- orthorhombic CrIr₂Rh(010) surface (Ama2), film 9.3 angstroms in thickness: DFT-LDA (remark: doubtful) work function 5.23 eV